Calculated properties

We ran GGA-PBEsol on substitutional Al on the Nb site in CuAu-type NbIr (6.25% Al) and found that its density of states within about 0.4 eV of the Fermi level is 0.795 states/eV per atom.
We ran MS-PBEl on neutral interstitial C in tetragonal Ba₂SrIn in P4mm (32-atom cell) and found that its density of states within about 0.4 eV of the Fermi level is 1.064 states/eV per atom.